First-principles data

DFT (r2SCAN) gives TaCoGa2 (P4/mmm) a perceptual lightness L* of 77, a redness (a*) of 1, a b* value of 4 and a metric chroma C*_ab of 4.

DFT (r2SCAN) predicts that FeAsP (P2/m) has a volume per atom of 13.8 Å^3/atom.

DFT (r2SCAN) predicts that Li2PdSe2 (Cmc21) has a splitting of the top two valence bands of 0.09 eV.

r²SCAN+U gives Fe3Sb(PO4)6 (R3) an elastic constant C11 of 79.2 GPa, an elastic constant C12 of 11.1 GPa, an elastic constant C13 of 29.5 GPa, an elastic constant C33 of 73.5 GPa, an elastic constant C44 of 39.0 GPa and an elastic constant C14 of -3.5 GPa.

r²SCAN shifted to the HSE06 gap predicts that KCd4V3O12 (Cc) has a static index of refraction (electronic only) of 2.02, an optical permittivity ε_opt of 4.07, an index of refraction n for 589 nm light of 2.08, a Δn (long-wavelength limit) of 0.069, a birefringence at a wavelength of 589 nm of 0.078 and a V-number of 24.

DFT (r2SCAN) predicts that Na3GaP2 (Ibam) has a m_e* along c of 0.51 m_0, an electron mass parallel to the a-axis of 0.59 m_0 and an electron effective mass along [010] of 0.66 m_0.

r²SCAN+rVV10 predicts that C21H14FIO2S (P-1) has an E_above_hull of 245 meV/atom, an atomization energy per atom of 5.22 eV per atom, a crystallographic density D_x of 1.85 g/cm^3 and a DFT+SOC formation energy of -0.079 eV per atom.

r²SCAN+rVV10 predicts that NaOH·H2O (Pbca) has a modulus of rigidity (G) of 14.3 GPa, a Young's modulus E of 37.1 GPa, a negative ratio of transverse to axial strain of 0.29, a crystallographic density D_x of 1.89 g/cm^3, a bulk modulus (K) of 28.3 GPa and a universal anisotropy index A^U of 1.6. Experimentally, it has a density of 1.72 g/cm³ (orthorhombic).

DFT (r2SCAN) gives ordered Ni3Ga0.5Al0.5 (P4/mmm) a real relative permittivity (n² − k²) at 633 nm of -13 and an imaginary permittivity ε″ at 633 nm of 25.

r²SCAN+rVV10 gives C9H9ClN4O (P-1) a main component V_zz of the EFG tensor at O of -12.1 ×10²¹ V/m², an asymmetry parameter of the electric field gradient at O of 0.88, a magnitude of the O quadrupole coupling constant of 7.49 MHz, a highest zero-field quadrupole resonance frequency of the O nuclei of 2.02 MHz, a main component V_zz of the EFG tensor at Cl of 34.6 ×10²¹ V/m² and an asymmetry parameter of the electric field gradient at Cl of 0.09.

DFT (r2SCAN) predicts that TiRhAs (F-43m) has an electronic band gap at the r2SCAN level without SOC of 1.04 eV.

r²SCAN+rVV10 gives In4SnS7 (Pc) a number of electrons in occupied 5s states per In atom of 0.9, a mean energy of the filled indium 5s states measured from the valence band edge of -6.21 eV, a number of electrons in occupied 5p states per In atom of 1.5, a number of electrons in occupied 5s states per Sn atom of 1.8, a mean energy of the filled tin 5s states measured from the valence band edge of -4.74 eV and a number of electrons in occupied 5p states per Sn atom of 1.6.

r²SCAN+rVV10 shifted to the HSE06 gap gives Mg2Ga2Se5 (P-3m1) a refractive index for 589 nm light polarised normal to the c axis of 2.63 and a refractive index along the c axis at 589 nm of 2.91.

DFT (r2SCAN) predicts that HfZr2Sb3 (Cmcm) has a main component V_zz of the EFG tensor at Hf of -3.84 ×10²¹ V/m², an asymmetry parameter of the electric field gradient at Hf of 0.04, a magnitude of the Hf quadrupole coupling constant of 313 MHz, a highest zero-field quadrupole resonance frequency of the Hf nuclei of 67.0 MHz, a main component V_zz of the EFG tensor at Zr of 2.53 ×10²¹ V/m² and an asymmetry parameter of the electric field gradient at Zr of 0.78.

r²SCAN+rVV10 gives C14H8Br2O2 (P21212) a main component V_zz of the EFG tensor at O of -17.6 ×10²¹ V/m², an asymmetry parameter of the electric field gradient at O of 0.28, a magnitude of the O quadrupole coupling constant of 10.9 MHz, a highest zero-field quadrupole resonance frequency of the O nuclei of 3.22 MHz, a main component V_zz of the EFG tensor at Br of 72.5 ×10²¹ V/m² and an asymmetry parameter of the electric field gradient at Br of 0.10.

DFT (r2SCAN) predicts that La2Au3Sb (Fmmm) has a La 5d contribution to N(E_F) in states per eV per La atom of 0.56, a La 4f contribution to N(E_F) in states per eV per La atom of 0.084, an Au 5d contribution to N(E_F) in states per eV per Au atom of 0.038, a Sb 5s contribution to N(E_F) in states per eV per Sb atom of 0.013 and a Sb 5p contribution to N(E_F) in states per eV per Sb atom of 0.15.